r2SCAN run on Rb2PbO3 in Cmc21, No. 36 finished: elastic constant (C44) = 24.1 GPa, elastic constant (C55) = 8.5 GPa, elastic constant (C66) = 12.6 GPa
r2SCAN+U run on MgCoP2O7 in P-1, No. 2 finished: elastic constant (C24) = -5.2 GPa, elastic constant (C25) = 14.7 GPa, elastic constant (C26) = 7.4 GPa, elastic constant (C34) = 1.1 GPa, elastic constant (C35) = 2.5 GPa, elastic constant (C36) = -7.3 GPa
r2SCAN run on Co3Rh2Ir4 in C2/m, No. 12 finished: elastic constant (C46) = 38.7 GPa
r2SCAN run on ScRh2Ir in Cmmm, No. 65 finished: elastic constant (C44) = 154 GPa, elastic constant (C55) = 74.0 GPa, elastic constant (C66) = 153 GPa
r2SCAN+U+rVV10 run on alpha-FeSO3·3H2O finished: elastic constant (C44) = 26.5 GPa, elastic constant (C55) = 22.8 GPa, elastic constant (C66) = 16.4 GPa, elastic constant (C15) = 7.5 GPa, elastic constant (C25) = -6.6 GPa, elastic constant (C35) = 0.1 GPa
r2SCAN run on CaInGa3 in Pmn21, No. 31 finished: elastic constant (C44) = 52.7 GPa, elastic constant (C55) = 32.5 GPa, elastic constant (C66) = 31.8 GPa
r2SCAN+U run on Cu2MgMn4(PO4)6 in P1 finished: elastic constant (C24) = -19.2 GPa, elastic constant (C25) = -2.4 GPa, elastic constant (C26) = 8.3 GPa, elastic constant (C34) = -8.1 GPa, elastic constant (C35) = 22.7 GPa, elastic constant (C36) = 12.6 GPa
r2SCAN run on P2Te3O11 in P21/c, No. 14 finished: elastic constant (C44) = 16.7 GPa, elastic constant (C55) = 42.5 GPa, elastic constant (C66) = 25.9 GPa, elastic constant (C15) = -24.3 GPa, elastic constant (C25) = -6.9 GPa, elastic constant (C35) = 18.4 GPa